DFT results

* (112̄0) rhombohedral Sc₂N surface (space group R3̄m), 4.8 Å film: PBEsol surface energy σ 1.86 J m-2
* (110) orthorhombic Ta₂Ni₂GeSi surface (space group Pmc2₁), 9.8 Å film: BEEF-vdW vacuum work function 5.19 eV
* orthorhombic CaPd₂Sb (space group Pnma), zirconium-on-calcium substitution (ZrCa), 1 in 8: r2SCAN-L electronic density of states near the Fermi level (within about 0.4 eV) 0.344 states/eV per atom
* hexagonal BaZnGa (space group P6̄m2), neutral zinc interstitial (Znᵢ), 24-atom cell, from the pure elements: PBEsol energy of formation 0.46 eV
* (001) wolframite-type iron vanadate surface, 4.8 Å film: PBEsol+U (remark: not the ground state) total magnetic moment per atom 0.83 μ_B/atom
* In6TeSeF14 (space group Cm): LDA average electron effective mass 0.62 mₑ
* MgZnSiO4 (space group Imma): r2SCAN formation energy from the elements -2.53 eV/atom
* Ba2Sr2ZnHgBi4 (space group Cm): PET-OMat-S+D3(BJ) (machine-learned potential) average volume per atom 35.3 Å^3/atom
* monoclinic In₄Ga₄SeTe₇ (space group Pm): HSE06+D3(BJ) theoretical largest energy gap near the Fermi level 0.956 eV, theoretical HOMO-LUMO energy gap ΔEHL 0.956 eV
* trigonal SbS (space group P3̄m1): r2SCAN+D3(BJ) a 3.948 angstrom, c-axis lattice parameter 22.86 angstrom
* Fe5Co3B8 (space group Pm), neutral B vacancy (site 7 of 8), 32-atom cell: HSE03 electronic density of states near the Fermi level (within about 0.4 eV) 0.278 states/eV per atom, spin polarization around the Fermi energy -20.95 %, total spin magnetic moment of the cell 29.82 μB, maximum local spin moment 2.645 μB
* (110) cubic CaLaCuGa surface (space group F4̄3m), 10.2 Å film: LDA vacuum work function 3.20 eV
* (110) orthorhombic Bi₂OSF₂ surface (space group Pmc2₁), 3.4 Å film: HISS+SOC (remark: doubtful: it includes the strain energy of another functional's geometry) surface energy σ 0.25 J m-2
* Mg14NiSn (space group P-6m2): HSE06 electronic density of states near the Fermi level (within about 0.4 eV) 0.308 states/eV per atom
* melilite-type Ba₂MgGe₂O₇: LDA theoretical largest energy gap near the Fermi level 3.611 eV, theoretical HOMO-LUMO energy gap ΔEHL 3.611 eV
* (100) tetragonal Hf₂NiSi₂ surface (space group P4/mbm), 9.2 Å film: r2SCAN mean NN distance 2.487 angstrom, distance between the top and bottom atomic planes of the slab 8.315 angstrom, smallest interatomic separation 2.286 angstrom